Calculated properties

Eu2CuAu3Ge4 in C222 / PBEsol / avg. distance from Au to its 4 NNs: 2.586 Å